Sr2RhC2 (space group P-3m1); r2SCAN; E_f: -0.29 eV/atom
CsCl-type LaZn (space group Pm-3m), (211) surface; r²SCAN+rVV10 (remark: perhaps lowered by a distortion); surface energy σ: 1.06 J m⁻²
Sc4TlAl(21-30) (space group P-6m2); r2SCAN; surface energy σ: 1.33 J m⁻²
FeSn4 (space group Cmme); r2SCAN; volumetric mass density: 7.04 g/cc; ΔE vs. competing phases: 242 meV/atom; E_coh per atom: 3.30 eV/atom; Fermi-level density of states: 0.54 per eV per atom